First-principles data

clean β-Ga2O3(010) surface, surface Ga atom (bonded to 4 O, and to N of the adsorbate; 0.2 Å below the adsorbate-free surface's top heavy atom) beside reacted SiMe2(NMe2)2 (split into C4H12NSi (on Ga and O) and C2H6N (on Ga)), areal coverage of 0.73 per square nanometer by r2SCAN ΔSCF on r2SCAN+rVV10 geometries (remark: its lab check passed, but had no case like this; the surface is metastable, as it has a lower form; other products may be lower) => ΔBE(Ga 2p3/2) vs. the substrate peak 0.06 eV, Ga 2p3/2 CLS in the initial-state approximation, relative to the substrate peak 0.16 eV, ΔBE_final(Ga 2p3/2) vs. substrate peak -0.10 eV
GaN(10-10), with one F on each top Ga and one H on each top N, surface Ga atom (bonded to 3 N, and to O of the adsorbate; 1.6 Å below the adsorbate-free surface's top heavy atom) beside reacted MoO2Cl2 (turned into Cl2FMoO2 (with F from the slab, on F and Ga)), areal coverage of 1.01 per square nanometer by PBEsol ΔSCF on r2SCAN+rVV10 geometries (remark: its lab check passed, but had no case like this; other products may be lower) => ΔBE(Ga 2p3/2) vs. the substrate peak 0.17 eV
clean GaAs(110), surface Ga atom (bonded to 3 As, and to O of the adsorbate; 0.4 Å below the adsorbate-free surface's top heavy atom) beside intact adsorbed RuO4, areal coverage of 0.74 per square nanometer by HSE06 ΔSCF on r2SCAN+rVV10 geometries (remark: its lab check passed, but had no case like this; partly dissociated, with a bond stretched by over 18%; a bond of the surface opens) => ΔBE(Ga 2p3/2) vs. the substrate peak -0.41 eV
amorphous InGaZnO4 with 6.9 OH per nm², surface Ga atom (bonded to 3 O, and to N of the adsorbate; 1.1 Å below the adsorbate-free surface's top heavy atom) beside the adsorbed product of the step O-Zr(C5H5)(NMe2)2* + H2O → O-Zr(C5H5)(NMe2)(OH)* + HNMe2 (earlier: ZrCp(NMe2)3 binds at O-H and loses NMe2 as HNMe2), coverage 0.86 per nm² by HSE06 ΔSCF on r2SCAN+rVV10 geometries (remark: its lab check passed, but had no case like this; one small patch, and a learned potential made the glass; the surface is metastable, as it has a lower form; the product may have lower forms) => ΔBE(Ga 2p3/2) vs. the substrate peak 0.21 eV